Computed values

substitutional Ti on Mo sites at the (114)[1-10] symmetric tilt grain boundary of C11b-MoSi2, solute on the Mo site 2.6 Å away from the interface plane, boundary area of 0.81 nm² per solute atom; DFT-r2SCAN (remark: not checked against measurements); segregation energy from a substitutional site in bulk MoSi2 (negative if bound) -0.16 eV
C substituting for Si at the coincidence interface of tetragonal MoSi2(110) with O-terminated α-quartz SiO2(0001), substituting for Si 1.7 Å from the interface plane, one solute atom per 1.59 nm², matched at 9:7 surface cells, rotated by 19°, SiO2 strained by 4.4% and 4%; DFT-r2SCAN (remark: not checked against measurements; an idealized interface, with no sites tried inside the SiO2; the partner has distorted); segregation energy from a substitutional site in bulk MoSi2 (negative if bound) -1.56 eV